Calculations on Ag-doped Σ3 (112)[1$\bar{1}$0] symmetric tilt grain boundary in bcc W (solute concentration at the boundary of 1 atom/0.74 nm²) with GGA-PBEsol (remark: the same calculation in r2SCAN missed its lab check) yield a lowest segregation energy, referenced to a substitutional site in bulk W (negative values favour segregation) of -0.48 eV.